Simulation summary

Compound & Space group & Case & Theory & Result \\
\hline
Fe$_4$Ni$_7$Pt$_3$ & P4/mmm & - & LDA (VWN) & mean density of states in a window of roughly ±0.4 eV centred on E$_F$ 1.207 states/eV per atom; DOS spin polarization near E$_F$ -35.88 %; largest local magnetic moment (spin contribution) 2.634 μB \\
Al$_2$C & P$\bar{3}$m1 & substitutional cadmium impurity at the aluminum site, 1/18 substitution & HISS & mean density of states in a window of roughly ±0.4 eV centred on E$_F$ 0.134 states/eV per atom \\